O at the (21-31) TB in hcp Ru, area per solute atom of 0.93 nm² by RPBE (remark: the same calculation in r2SCAN missed its lab check) => ΔE_seg for the lowest-energy segregation site, bulk Ru interstitial reference (negative = attractive) -1.95 eV
interfacial N in the Ru(0001)/two-layer graphene coincidence supercell, one solute in every 0.82 nm², 13:16 surface cells coincident, 13.9° twist, graphene lattice strained by -1% and -1% by RPBE+D4 (remark: not checked against measurements; an idealized interface, with no sites tried inside the graphene) => ΔE_seg for the lowest-energy segregation site, bulk Ru interstitial reference (negative = attractive) -1.92 eV
O at the coincidence interface of Ru(0001) with TiN(001), one solute atom per 1.01 nm², matched at 16:11 surface cells, rotated by 4.3°, TiN strained by 3.1% and -0.2% by RPBE (remark: not checked against measurements; an idealized interface, with no sites tried inside the TiN) => ΔE_seg for the lowest-energy segregation site, bulk Ru interstitial reference (negative = attractive) -2.22 eV
O solute at the Ru(0001)∥bcc-Ta(110) CSL interface, solute coverage 1 atom per 0.76 nm², 6:5 coincidence cell, 19.5° rotation, Ta strained 0.2% and -1.8% by PBEsol (remark: not checked against measurements; an idealized interface, with no sites tried inside the Ta) => ΔE_seg for the lowest-energy segregation site, bulk Ru interstitial reference (negative = attractive) -4.76 eV
B-segregated Ru(0001)/TaN(0001) coincidence interface, with TaN in the WC prototype and Ta-terminated, lowest-energy interstitial site, 1 solute per 1.01 nm², 16:13 surface-cell coincidence, twist 13.9°, TaN strain 2.2% and 2.2% by r2SCAN (remark: not checked against measurements; an idealized interface, with no sites tried inside the TaN) => energy of the segregated solute minus that of the solute on an interstitial site in bulk Ru -1.73 eV
interfacial B at coincident Ru(0001)/low-quartz SiO2(0001) (O-terminated), 1 solute per 0.82 nm², 13:4 surface unit cell match, twist angle 13.9°, SiO2 strain -0.9% and -0.9% by PBEsol (remark: not checked against measurements; an idealized interface, with no sites tried inside the SiO2) => ΔE_seg for the lowest-energy segregation site, bulk Ru interstitial reference (negative = attractive) -2.77 eV